Calculated properties

W on Se's site in free-standing monolayer 2H-MoSe2 by r2SCAN+rVV10 (remark: not checked against measurements) -> formation energy when neutral (from bcc W and solid Se) 6.18 eV
amorphous Ga-Zn oxide (Ga:Zn = 5:1), Ga atom (with a share of the trapped electrons; neighbours O at 1.89, 1.98 and 2.00 Å; nearest metal Zn at 2.54 Å; 2.34 Å from the defect) at interstitial H (charge -1; as a hydroxyl; nearest metals Zn at 2.3 Å, Ga at 2.3 Å, Ga at 2.4 Å, Ga at 2.7 Å and Ga at 3.0 Å) by r2SCAN (remark: a learned potential made the glass; metals trap two of the electrons; includes a lasting rearrangement of the glass) -> gain of s electrons in the atom's sphere (relative to the same atom without the defect) 0.17
Al₇BN₈ in Cm, W incorporated on the B sublattice, ordered compound, μi set to the pure elements by r2SCAN with HSE06 band edges (remark: not checked against measurements) -> formation energy with Fermi level in mid gap 2.10 eV, most stable charge with Fermi level in mid gap 1 e
MgZnSe₂ in P-4m2, La incorporated on the Mg sublattice, ordered alloy by DD-RSH-CAM + a hydrogenic model with r2SCAN's band mass (remark: less sure for a partly filled d or f shell; this method missed its lab check) -> transition level above valence band (+1/0) 3.71 eV, transition level below conduction band (+1/0) 0.04 eV
gaseous IrH(PF3), name: hydrido(trifluorophosphine)iridium by binary-encounter-Bethe (BEB) theory on G0W0 levels//ωB97X-D3(BJ) (remark: not checked against measurements) -> total electron-impact ionization cross section at 50 eV 13.2 Å², total electron-impact ionization cross section at 70 eV 14.1 Å², total electron-impact ionization cross section at 100 eV 14.1 Å², total electron-impact ionization cross section at 200 eV 11.8 Å², total electron-impact ionization cross section at 500 eV 7.31 Å², total electron-impact ionization cross section at 1000 eV 4.53 Å²
bare Pt(111), Cl atom (bonded to 3 Pt of the surface; one of 2 alike) of the adsorbed product of the step SiH2Cl* → SiH2* + Cl* (earlier: SiH2Cl2 dissociates at its bond to Cl), coverage 0.94 per nm² by PBEsol ΔSCF on r2SCAN+rVV10 geometries (remark: not checked against measurements; the program warned about the relaxation's electronic state; the product may have lower forms) -> core-level Cl 2p3/2 binding-energy shift (relative to Cl bonded to Si in gaseous SiH2Cl2, after adding the adsorbate-free surface's work function) -2.22 eV
α-cristobalite SiO2(101) with 4.9 single silanols per nm², reaction O-Al(iBu)2* → O-AlH(iBu)* + Me2C=CH2 (β-hydride elimination; following O-H* + Al(iBu)3 → O-Al(iBu)2* + isobutane; the grafted Al is bonded to one O and one OH of the surface), 1.63 nm² cell by HSE06-D3(BJ)//r2SCAN+rVV10 (remark: not checked against measurements; a higher saddle may lie on the way) -> activation barrier 1.80 eV, reverse barrier (from the adsorbed products) 0.58 eV
aqueous conversion of [MoO2(C2HO4)2(H2O)] (distorted octahedral, singlet, ligand bound by 3 carboxyl O, protonated at carboxyl O ×2) to [MoO2(C2HO4)2(H2O)2] (octahedral, singlet, ligand bound by 2 carboxyl O, protonated at carboxyl O ×2), balanced by liquid water; ligand, in any protonation state: oxalate by LC-ωPBE-D3(BJ)/SMD//B3LYP-D4 with no outer waters (remark: not checked against measurements) -> standard Gibbs energy change at 25 °C 17.1 kJ/mol
8-formula-unit CaTiO₃ perovskite supercell with 4 Nd substituted for Ca and 4 Al for Ti, single SQS, zero stress, space group P1, pseudocubic axes with a ≤ b ≤ c by PBEsol (remark: the same calculation in PBEsol on the r2SCAN+rVV10 structure missed its lab check) -> optical permittivity along a 5.16, optical permittivity along b 5.18, optical permittivity along c 5.25
amorphous ternary oxide containing indium and gallium in a mole ratio of 2 to 1, O atom (bonded to 1 In and 2 Ga; 2.79 Å from the defect) at interstitial H (charge -1; as H on metal; nearest metals In at 1.8 Å, In at 2.0 Å, Ga at 2.4 Å, Ga at 3.3 Å and Ga at 3.6 Å) by r2SCAN (remark: such values missed their lab check; a learned potential made the glass; usually not the lowest form at this charge; the sign means little, as η is near 1) -> quadrupole coupling C_Q of ¹⁷O -3.63 MHz, field-gradient asymmetry η 0.93
bixbyite In2O3 in Ia-3, Tc on In's site, on the In site with 6 O neighbours at a mean 2.18 Å, net spin 2 μB at charge +2 and 3 μB at charge +1, in a metastable form at charge +2 by DD-r2SCAN (remark: such barriers missed their lab check, and real ones can be far lower) -> classical capture barrier from the configuration-coordinate curves (electron capture at charge +2) 0.51 eV, Marcus capture barrier (electron capture at charge +2) 0.57 eV
C_O+H near the a-SiO₂/a-InGaZnO₄ interface (model 2), 1.7 Å into the a-SiO₂ from interface 1 by TASK (remark: one site in one model; the passivant doesn't stay bonded at the defect; a nearby site is lower; a lower state of another sort isn't counted; includes a wider rearrangement of the stack; an unsure charge correction; the same calculation in HSE06 missed its lab check) -> transition level above valence band of amorphous InGaZnO4 (+5/+4) 0.54 eV
4H-silicon carbide in P6₃mc, Ga incorporated on the Si sublattice neighboring Mg incorporated on the Si sublattice, 4H polytype, charge -1, spin 1, on the hexagonal site of Si and the quasi-cubic site of Si, about C1 symmetry, nucleus: Mg with 4 C at 2.06 to 2.16 Å, part of the defect, 2.11 Å from the atom with the most spin by r2SCAN on HSE06 geometries (remark: the ground state is unsure; the isotropic part lacks core polarization) -> isotropic ²⁵Mg hyperfine coupling a 3.09 MHz, axial ²⁵Mg hyperfine coupling b (A∥ = a + 2b) 1.69 MHz
wurtzite ZnO with Si on 4.17% of the cation sites and compensating vacancies on 4.17% of the cation sites, stress-free, one quasi-random Zn44Si2O48 cell, lowest unconstrained path found for polarization reversal in 48 formula units by PBEsol (remark: not checked against measurements) -> switching barrier 35.3 meV per formula unit
monoclinic HfO₂(-111) bearing 2.3 terminal OH and 2.3 bridging OH per nm² (hydroxylated), reaction O-H* + SnCl4 → O-SnCl3* + HCl (first ligand exchange), 1.31 nm² surface cell by transition-state theory on rev-vdW-DF2//r2SCAN+rVV10 (remark: r2SCAN+rVV10 missed its lab check on barriers; a lower path may exist) -> log10 of the rate of crossing the barrier in s⁻¹ (from the gas at 1 Torr, per free site, 400 °C) 4.2, log10 of the rate constant of crossing the barrier in s⁻¹ (from the adsorbed state, 100 °C) -1.1, log10 of the rate constant of crossing the barrier in s⁻¹ (from the adsorbed state, 200 °C) 1.9, log10 of the rate constant of crossing the barrier in s⁻¹ (from the adsorbed state, 300 °C) 3.8, log10 of the rate constant of crossing the barrier in s⁻¹ (from the adsorbed state, 400 °C) 5.2
zinc blende SiGe in F-43m, Mn incorporated on the Si sublattice, an ordered alloy, charge 0, spin 3/2, about C3v symmetry, nucleus: Si with 4 Ge at 2.40 to 2.41 Å, 3.92 Å from the atom with the most spin, mean of 6 alike by DD-PBE0 on HSE06 geometries (remark: may be spin-contaminated; sensitive to the k-mesh) -> net spin on the atom (in its Voronoi cell) -0.017 electrons
CH₄ on a GaN(0001) slab with 75% as many F as top Ga atoms, coverage 0.95 × 10¹⁴ cm⁻², molecular state by HSE06-D3//r2SCAN+rVV10 (remark: not checked against measurements; the slab has an unscreened polarization field; a bond of the surface opens) -> adsorption energy (negative if bound) -0.32 eV
transformation of [CH₃][N]1[Si]2[N]([CH₃])[C]12[CH₃]* to cyclo[C(CH₃)N(CH₃)SiN(CH₃)]* on a Ru(10-11) slab by optB88-vdW//rev-vdW-DF2 (remark: the same calculation in rev-vdW-DF2 missed its lab check; a bond is so stretched that an adsorbate may be little more than its pieces; further bonds break past the saddle) -> activation barrier from the adsorbed reactant 0.18 eV
amorphous indium gallium zinc oxide with an atomic ratio of In:Ga:Zn = 1:4:1, Ga atom (bonded to 4 O; 3.20 Å from the defect) at interstitial H (charge -1; as a hydroxyl; nearest metals Ga at 2.3 Å, Ga at 2.4 Å, Ga at 2.6 Å, Ga at 2.7 Å and Ga at 2.8 Å) by r2SCAN (remark: not checked against measurements; a learned potential made the glass; metals trap two of the electrons, and in HSE06 such forms are almost never as stable as charge +1; includes a lasting rearrangement of the glass; without the cell's charged background, about 0.2 eV higher per unit of positive charge; with the core hole its sign may differ) -> initial-state Ga 1s binding-energy shift (relative to its element's mean in the defect-free film) 0.31 eV, initial-state Ga 1s binding-energy shift (relative to the same atom without the defect) -0.05 eV
diffusion of F along the fcc Cu Σ5 (310)[001] symmetric tilt GB by PBEsol (remark: the same calculation in r2SCAN missed its lab check) -> energy of the substitutional F above the most stable state of F there 0.00 eV, energy of the pair of substitutional F and a vacancy on Cu sites above the most stable state of F there 0.52 eV, energy of the interstitial F above the most stable state of F there 0.16 eV
Bi₂O₂Se (bismuth oxyselenide) in I4/mmm, cleavage on the (001) plane, anti-ThCr2Si2-type structure, cut between atomic planes 1.81 Å apart, with Se outermost on one side and Bi on the other by PBEsol on rescaled r2SCAN geometries (remark: not checked against measurements) -> peak traction (in rigid separation, estimated at r2SCAN's peak opening) 14.4 GPa
diffusion of the pair of substitutional Cl and a vacancy on Al sites in bulk CsCl-type NiAl by RPBE (remark: not checked against measurements) -> migration barrier 1.85 eV
interfacial N dangling bond backed by two Ga and one Al, with H added, in Si₃N₄ on the polar faces of Al₀.₂₅Ga₀.₇₅N, interface 2 (Si₃N₄ on N-polar Al₀.₂₅Ga₀.₇₅N(000-1)), 1.1 Å into the Al₀.₂₅Ga₀.₇₅N by HSE06 (remark: one site in one model; a lower structure may be missing; not checked against measurements) -> binding energy (positive if bound) relative to a free H atom (charge 0 before and after) 4.88 eV, binding energy (positive if bound) relative to a free H atom (Fermi level at the VBM of Al0.25Ga0.75N) 4.88 eV, binding energy (positive if bound) relative to a free H atom (Fermi level at mid-gap of Al0.25Ga0.75N) 4.54 eV, binding energy (positive if bound) relative to a free H atom (Fermi level at the CBM of Al0.25Ga0.75N) 2.68 eV
an As vacancy with added H near the interface of Al2O3 on As-terminated In0.5Ga0.5As(001), 1.1 Å into the In0.5Ga0.5As from interface 1, the upper As-terminated (001) face of In0.5Ga0.5As against Al2O3 by r2SCAN (remark: one site in one model; this method missed its lab check) -> Ga-H bond length (charge state +2) 1.586 Å, harmonic Ga-H stretch wavenumber (charge state +2) 1748 cm-1, anharmonic Ga-H stretch wavenumber (charge state +2) 1664 cm-1, harmonic Ga-D stretch wavenumber (charge state +2) 1245 cm-1, anharmonic Ga-D stretch wavenumber (charge state +2) 1202 cm-1